AlInGa6P2As6 (space group Cm) was studied in PW91 (remark: doubtful: it includes the strain energy of another functional's geometry), where its energy of mixing from InGa3PAs3 and AlGa3PAs3 in the Pm structure equals 0.951 meV/atom.